First-principles data

Task: estimate the Buckingham (force field) result for a (101)-oriented rutile O2Ti surface [P42/mnm] (film 7.4 angstroms in thickness).
Answer: surface energy 1.85 J/m²
Experiment gives O2Ti (rutile, P42/mnm) a mean surface energy of 2.2 J/m² (anhydrous surface).